Simulation summary

Q: What does DFT (LDA) give for tetragonal Mn5Pt2Re (space group No. 123) (+3% biaxial strain parallel to (001), zero out-of-plane strain)?
A: The D(E) averaged from about 0.2 eV below to about 0.2 eV above EF is 0.989 states/eV per atom, the spin polarisation of the electronic states near the Fermi level is -9.30 % and the largest atomic spin magnetic moment is 3.166 μ_B.

Q: What does DFT (LDA) give for tetragonal O6SnWYb (space group No. 99)?
A: The D(E) averaged from about 0.2 eV below to about 0.2 eV above EF is 0.693 states/eV per atom.

Task: estimate the vdW-DF result for monoclinic Cu5Ir (space group No. 12) (constrained to the NiCu5 lattice).
Answer: D(E) averaged from about 0.2 eV below to about 0.2 eV above EF 0.577 states/eV per atom

Task: estimate the DFT-PBE result for A15 Nb3Sb (remark: doubtful).
Answer: D(E) averaged from about 0.2 eV below to about 0.2 eV above EF 0.485 states/eV per atom

Task: estimate the DFT-PBE result for trigonal MoN2W (space group No. 164).
Answer: D(E) averaged from about 0.2 eV below to about 0.2 eV above EF 0.455 states/eV per atom and Fermi-surface average of vF 7.121 10⁵ m/s

Q: What does r2SCAN+D3(BJ) give for hexagonal CdN2Si (space group No. 187) (constrained to the ZnSiN2 lattice)?
A: The D(E) averaged from about 0.2 eV below to about 0.2 eV above EF is 0.330 states/eV per atom and the Fermi-surface average of vF is 3.911 10⁵ m/s.

Task: estimate the DFT-r2SCAN result for tetragonal Al4CoCu (space group No. 123) (constrained to the IrCuAl4 lattice).
Answer: D(E) averaged from about 0.2 eV below to about 0.2 eV above EF 0.478 states/eV per atom

Task: estimate the DFT-PBEsol result for orthorhombic Al3In (space group No. 65).
Answer: D(E) averaged from about 0.2 eV below to about 0.2 eV above EF 0.401 states/eV per atom, Fermi-surface average of vF 11.45 10⁵ m/s, G_VRH 17.05 GPa, E_Hill 47.07 GPa, Poisson's ratio (Hill) 0.380 and longitudinal wave speed cL in a polycrystal 4.505 km s⁻¹

Task: estimate the WC result for hexagonal SiSn (space group No. 187).
Answer: D(E) averaged from about 0.2 eV below to about 0.2 eV above EF 0.290 states/eV per atom

Task: estimate the optB88-vdW result for hexagonal MoN5W4 (space group No. 187) (ε_[0001] = -0.5%, uniaxial).
Answer: D(E) averaged from about 0.2 eV below to about 0.2 eV above EF 0.548 states/eV per atom

Q: What does DFT-r2SCAN give for rock-salt yttrium monoselenide (space group No. 225) (under 4 GPa pressure)?
A: The D(E) averaged from about 0.2 eV below to about 0.2 eV above EF is 0.468 states/eV per atom and the Fermi-surface average of vF is 8.973 10⁵ m/s.

Q: What does DFT-r2SCAN give for GeScSbSe2Te2 (space group I-4m2) (+2.4% uniaxial strain along [001], other dimensions held) (remark: doubtful)?
A: The D(E) averaged from about 0.2 eV below to about 0.2 eV above EF is 0.125 states/eV per atom.